{"compound": "Ir(CO)3 on the (111) surface of iridium", "method": "rev-vdW-DF2", "shortest adsorbate-surface Ir-Ir bond length [angstrom]": 2.61, "minimum bond length from adsorbed-species carbon to surface iridium [angstrom]": 1.99, "longest Ir-C bond length in the adsorbate [angstrom]": 2.10, "longest C-O bond length in the adsorbate [angstrom]": 1.18}